Calculated properties

| Formula | Symmetry | System | Theory | Remark | Result |
|---|---|---|---|---|---|
| alpha-quartz SiO2 | P3221 | B on Si's site next to Ga on Si's site, in its lowest form at each charge | r²SCAN | the supercell may bias an open shell's anisotropy; not checked against measurements | slope of the formation energy with tensile biaxial strain in the (001) plane (charge -1, Fermi level at the valence band top) 6 meV/%; slope of the formation energy with tensile strain under uniaxial stress along [100] (charge -1, Fermi level at the valence band top, minimum over orientations) -22 meV/%; slope of the formation energy with tensile strain under uniaxial stress along [100] (charge -1, Fermi level at the valence band top, maximum over orientations) 30 meV/% |
| m-HfO2 | - | Si-Ta pair (SiHf–TaHf), global-minimum configuration found for each charge state | r²SCAN | the supercell may bias an open shell's anisotropy; not checked against measurements | slope of the formation energy with tensile biaxial strain in the (001) plane (charge 0) 101 meV/%; slope of the formation energy with tensile strain under uniaxial stress along [100] (charge 0) -24 meV/% |
| monoclinic Ga2O3 | - | Be-Fe pair (BeGa–FeGa), global-minimum configuration found for each charge state | DD-r²SCAN | the supercell may bias an open shell's anisotropy; not checked against measurements | slope of the formation energy with tensile biaxial strain in the (001) plane (charge 0) 173 meV/%; slope of the formation energy with tensile strain under uniaxial stress along [100] (charge 0) 27 meV/% |